Computed values

PET-OMat-S (machine-learned potential) gives Ti6TaMoGe4 (C2/m, #12) an E_form of -0.48 eV per atom.
LDA gives PdPt3S8 (P-3m1) (remark: doubtful: it includes the strain energy of another functional's geometry) an E_form of -0.49 eV per atom.